Calculated properties

tetragonal Zn$_{2}$GaTaN$_{4}$ (I-4, No. 82); r2SCAN meta-GGA; D$_{calc}$ 7.43 g/cm³; formation energy with respect to competing phases 9 meV/atom; cohesive energy per atom 4.78 eV atom⁻¹
monoclinic AgBiHgS$_{3}$ (Cc, No. 9); r²SCAN+rVV10; D$_{calc}$ 7.38 g/cm³; formation energy with respect to competing phases 23 meV/atom; cohesive energy per atom 2.90 eV atom⁻¹
LiOs2Be7Si2 (P3m1); DFT (PBEsol); D$_{calc}$ 7.42 g/cm³; density of states at the Fermi energy 0.34 per eV per atom
orthorhombic Fe$_{4}$AlB$_{4}$ (Immm, No. 71); r2SCAN meta-GGA; D$_{calc}$ 6.28 g/cm³; formation energy with respect to competing phases 5 meV/atom; cohesive energy per atom 5.51 eV atom⁻¹; density of states at the Fermi energy 0.38 per eV per atom
tetragonal Re$_{2}$Al (I4/mmm, No. 139); r2SCAN meta-GGA; D$_{calc}$ 15.57 g/cm³; cohesive energy per atom 6.53 eV atom⁻¹; density of states at the Fermi energy 0.457 per eV per atom
Sn4Se3Cl2 (P-3m1); r²SCAN+rVV10; D$_{calc}$ 5.20 g/cm³; formation energy with respect to competing phases 75 meV/atom; cohesive energy per atom 3.38 eV atom⁻¹
monoclinic MoSiP (C2/m, No. 12); r2SCAN meta-GGA; D$_{calc}$ 5.67 g/cm³; formation energy with respect to competing phases 161 meV/atom; cohesive energy per atom 4.91 eV atom⁻¹; density of states at the Fermi energy 0.20 per eV per atom
NaSb3F10 (P63); rev-vdW-DF2; D$_{calc}$ 4.29 g/cm³; formation energy with respect to competing phases -2 meV/atom [lab value: density = 4.23 g/cm³ (measured density)]
cubic CsCdSb (P2$_{1}$3, No. 198); r2SCAN meta-GGA; D$_{calc}$ 5.05 g/cm³; cohesive energy per atom 1.91 eV atom⁻¹
rhombohedral Sr$_{2}$BiInO$_{6}$ (R-3, No. 148); rev-vdW-DF2; D$_{calc}$ 6.82 g/cm³; formation energy with respect to competing phases 20 meV/atom
Sr2LaAlO5 (Ima2); r2SCAN meta-GGA; D$_{calc}$ 5.39 g/cm³; formation energy with respect to competing phases 17 meV/atom; cohesive energy per atom 6.14 eV atom⁻¹
orthorhombic HfP$_{2}$S$_{6}$ (Fdd2, No. 43); r²SCAN+rVV10; D$_{calc}$ 3.06 g/cm³; formation energy with respect to competing phases -19 meV/atom; cohesive energy per atom 4.36 eV atom⁻¹
rhombohedral Nb$_{2}$AsS$_{2}$ (R3m, No. 160); r2SCAN meta-GGA; D$_{calc}$ 5.63 g/cm³; density of states at the Fermi energy 0.54 per eV per atom
(NO2)BrF6 (P2/m); r²SCAN+D4; D$_{calc}$ 3.06 g/cm³; formation energy with respect to competing phases 4 meV/atom
elpasolite Cs$_{2}$NaCeCl$_{6}$; r²SCAN+rVV10; D$_{calc}$ 3.34 g/cm³; formation energy with respect to competing phases 1 meV/atom; cohesive energy per atom 4.00 eV atom⁻¹
trigonal LiPtCu (P3m1, No. 156); DFT (PBE); D$_{calc}$ 10.65 g/cm³; formation energy with respect to competing phases 154 meV/atom; cohesive energy per atom 3.81 eV atom⁻¹; density of states at the Fermi energy 0.31 per eV per atom